compound  symmetry  functional  computed E_gap [eV]
Lu3La5Sb8  No. 166  HSE06  0.0